First-principles data

| compound | case | theory | remark | distance between the attacked Sr and the leaving O [Å] | Sr–H attack distance (target atom to the attacking atom of the molecule) [Å] | attacking hydrogen–transferred hydrogen separation [Å] | interatomic distance between the departing O and the migrating H [Å] |
|---|---|---|---|---|---|---|---|
| SrTiO3 with an amorphous structure | reaction Sr-O + H2 → Sr-H + H-O of one molecule with one Sr-O bond, at one 2.59 Å bond picked as typical, with the attacked Sr bonded to 7 O, and the leaving O to 1 Ti and 3 Sr at angles of 89°, 97° and 110° to the bond, in the product | r2SCAN+rVV10 | a learned potential made the glass; other bonds change too; reducing the cations instead may be far more favourable; the attacked bond doesn't fully break | 2.77 | 2.64 | 2.13 | 1.02 |